{"formula": "Mn2SrBa3O6", "sg": "No. 5", "xc": "hybrid DFT (HSE06)", "net spin moment [μB per atom]": 0.58}
{"formula": "MnSe", "sg": "No. 194", "case": "in the MnTe lattice", "xc": "DFT (PBEsol)", "net spin moment [μB per atom]": 0.00}
{"formula": "Ce2NOCl", "sg": "No. 156", "case": "P3m1 configuration, 100% heteroatomic pairs", "xc": "hybrid DFT (HSE06)", "net spin moment [μB per atom]": 0.40}
{"formula": "V4Pt3Co", "sg": "P4/mmm", "case": "on the lattice of V4Ru3Co", "xc": "DFT (r2SCAN)", "net spin moment [μB per atom]": 0.95}
{"formula": "MoTi5CrN7", "sg": "No. 160", "case": "in the CrTi5HfN7 lattice", "xc": "hybrid DFT (HSE06)", "net spin moment [μB per atom]": 0.17}
{"formula": "LiRu2Mn", "sg": "No. 166", "case": "pressure: 12 GPa", "xc": "DFT (r2SCAN)", "net spin moment [μB per atom]": 0.00}
{"formula": "NiCoSc6", "sg": "No. 47", "case": "ε_[010] = +2.4%, uniaxial", "xc": "DFT (PBEsol)", "net spin moment [μB per atom]": 0.08}
{"formula": "GaCoRuTa", "sg": "No. 216", "case": "+2% biaxial strain parallel to (111), zero out-of-plane strain", "xc": "OFR2", "net spin moment [μB per atom]": 0.25}